Computed values

When an m-ZrO2 (-111) slab in vacuum (P21/c, 5 cation layers) (p(1×2) cell, clean slab) is calculated with r2SCAN+rVV10 (remark: not checked against measurements), the effective coordination number in cation layer 1 from the surface, averaged over both faces is 5.8, the effective coordination number in cation layer 2 from the surface, averaged over both faces is 6.8 and the effective coordination number in cation layer 3 from the surface, averaged over both faces is 6.7.
We ran r2SCAN+rVV10 on a free-standing (001) film of 6 cation layers cut from tetragonal (P42/nmc) HfO2 (indexed on a 3.6 × 3.6 × 5.2 Å cell, at -1.5% biaxial strain, bare) (remark: not checked against measurements) and found that its effective coordination number in cation layer 1 from the surface, averaged over both faces is 4.7, its effective coordination number in cation layer 2 from the surface, averaged over both faces is 5.9 and its effective coordination number in cation layer 3 from the surface, averaged over both faces is 6.3.